Computed values

HSE run on intermetallic SrAg3Ga (space group No. 107) finished: calculated energy band gap = 0.00 eV
r²SCAN run on intermetallic Ni2MnGa (space group No. 139) finished: near-Fermi-level density of states (DOS, window half-width ≈ 0.2 eV) = 0.378 states/eV per atom, mean Fermi velocity ⟨v_F⟩ = 6.281 10⁵ m/s, spin polarisation near the Fermi level = 0.72 %, largest atomic spin magnetic moment = 3.592 Bohr magnetons; vs measured: Ni2MnGa (tetragonal martensite): ordered moment 2.83 μB (for Mn, extrapolated to 0 K by fit, polarised neutron scattering)
BEEF-vdW run on intermetallic VMn2Al5 (space group No. 139) finished: near-Fermi-level density of states (DOS, window half-width ≈ 0.2 eV) = 0.433 states/eV per atom, spin polarisation near the Fermi level = -40.46 %, largest atomic spin magnetic moment = 2.175 Bohr magnetons
r²SCAN run on plutonium antimonide PuSb (space group No. 225), (110) surface, 10.9 Å thick (remark: doubtful: the cell isn't fully relaxed) finished: net spin moment = 2.53 μB per atom